Computed values

We ran r2SCAN on Ti5CuGa4 (space group P4/mmm) and found that its modulus of rigidity (G) is 76.3 GPa, its E-modulus is 191 GPa, its lateral contraction ratio ν is 0.25, its mass per unit volume is 6.35 g/cm³, its bulk modulus B is 128 GPa and its A^U is 0.63.
We ran r2SCAN on Zr₃Si₂ (space group P4/mbm) and found that its modulus of rigidity (G) is 94.7 GPa, its E-modulus is 231 GPa, its lateral contraction ratio ν is 0.22, its mass per unit volume is 5.85 g/cm³, its bulk modulus B is 137 GPa and its A^U is 0.26. As measured, it has a density of 5.9 g/cm³ (tetragonal, theoretical density).
We ran r2SCAN on Al₂Y₃Ca (space group Pmma) and found that its modulus of rigidity (G) is 35.4 GPa, its E-modulus is 86.1 GPa, its lateral contraction ratio ν is 0.22, its mass per unit volume is 3.69 g/cm³, its bulk modulus B is 50.3 GPa and its A^U is 0.16.
When Mg₃Y₅ (space group P4/mmm) is calculated with r2SCAN, the modulus of rigidity (G) is 26.3 GPa, the E-modulus is 65.4 GPa, the lateral contraction ratio ν is 0.24, the mass per unit volume is 3.65 g/cm³, the bulk modulus B is 42.7 GPa and the A^U is 2.5.
We ran r2SCAN on NaAu2 (space group Fd-3m) and found that its modulus of rigidity (G) is 30.9 GPa, its E-modulus is 82.5 GPa, its lateral contraction ratio ν is 0.34, its mass per unit volume is 11.5 g/cm³, its bulk modulus B is 83.9 GPa and its A^U is 0.48.
We ran r2SCAN on CuBi₃SrS₆ (space group Pmc2₁) and found that its modulus of rigidity (G) is 21.9 GPa, its E-modulus is 55.8 GPa, its lateral contraction ratio ν is 0.27, its mass per unit volume is 6.11 g/cm³, its bulk modulus B is 39.0 GPa and its A^U is 0.70.
When AlGa₂MgBa (space group I4̄m2) is calculated with r2SCAN, the modulus of rigidity (G) is 39.2 GPa, the E-modulus is 93.1 GPa, the lateral contraction ratio ν is 0.19, the mass per unit volume is 4.56 g/cm³, the bulk modulus B is 49.5 GPa and the A^U is 0.34.
When Mn₂Cu₂Eu₃Ba₂O₁₂ (space group I4/mmm) is calculated with r2SCAN+U, the modulus of rigidity (G) is 76.0 GPa, the E-modulus is 192 GPa, the lateral contraction ratio ν is 0.27, the mass per unit volume is 7.27 g/cm³, the bulk modulus B is 133 GPa and the A^U is 0.22.
We ran r2SCAN on Zr₆Ge₂Si (space group P6̄2m) and found that its modulus of rigidity (G) is 75.0 GPa, its E-modulus is 188 GPa, its lateral contraction ratio ν is 0.26, its mass per unit volume is 6.60 g/cm³, its bulk modulus B is 128 GPa and its A^U is 0.17.
When Au₅HfSc₄ (space group P4/mmm) is calculated with r2SCAN, the modulus of rigidity (G) is 40.1 GPa, the E-modulus is 108 GPa, the lateral contraction ratio ν is 0.35, the mass per unit volume is 11.5 g/cm³, the bulk modulus B is 122 GPa and the A^U is 0.65.
When C₁₇H₁₄Cu₂I₂NP (space group P1̄) is calculated with r2SCAN+rVV10, the modulus of rigidity (G) is 4.0 GPa, the E-modulus is 10.6 GPa, the lateral contraction ratio ν is 0.33, the mass per unit volume is 2.39 g/cm³, the bulk modulus B is 9.4 GPa and the A^U is 1.8.
We ran r2SCAN on Ru₄Gd₃Si₁₂ (space group Cmce) and found that its modulus of rigidity (G) is 103 GPa, its E-modulus is 253 GPa, its lateral contraction ratio ν is 0.23, its mass per unit volume is 6.58 g/cm³, its bulk modulus B is 154 GPa and its A^U is 0.04.